Calculated properties

* Mg2LaSi2 (I4/mmm), arsenic on the silicon site (As_Si), dopant: As, 4.17%: r2SCAN lattice parameter a 4.341 Å, unit-cell parameter c 11.49 Å, mean nearest-neighbor distance d_NN of the dopant site 2.611 Å, per-atom volume change ΔV/V_0 0.137 %
* Ba3BiO (R-3m), antimony on the bismuth site (Sb_Bi), 1 in every 7 substituted: r2SCAN lattice parameter a 7.692 Å, unit-cell parameter c 9.427 Å, doped-site bond distance d_avg, averaged over the 12 nearest neighbours 3.827 Å, per-atom volume change ΔV/V_0 -0.329 %
* SrSnO3 (Imma), silver on the tin site (Ag_Sn), dopant: Ag, 12.5%: r2SCAN lattice parameter a 5.692 Å, b 8.112 Å, unit-cell parameter c 5.755 Å, doped-site bond distance d_avg, averaged over the 6 nearest neighbours 2.092 Å, per-atom volume change ΔV/V_0 0.186 %
* Ga4BAs3Sb2 (R3m): r2SCAN lattice parameter a 4.014 Å, unit-cell parameter c 49.45 Å
* SrMg5Bi4 (P-3m1): r2SCAN lattice parameter a 4.740 Å, unit-cell parameter c 15.41 Å
* SbSnPS6 (R3): r2SCAN lattice parameter a 6.286 Å, unit-cell parameter c 17.21 Å
* TaIr5 (Cmmm): r2SCAN lattice parameter a 3.883 Å, b 11.64 Å, unit-cell parameter c 3.891 Å, theoretical density 21.56 g cm⁻³, mean NN distance 2.710 Å, minimum interatomic distance 2.708 Å
* Ba4SSe3 (Pmmm), chlorine on the sulfur site (Cl_S), 1 in every 4 substituted: r2SCAN lattice parameter a 4.660 Å, b 6.594 Å, unit-cell parameter c 9.310 Å, doped-site bond distance d_avg, averaged over the 6 nearest neighbours 3.380 Å, per-atom volume change ΔV/V_0 -0.167 %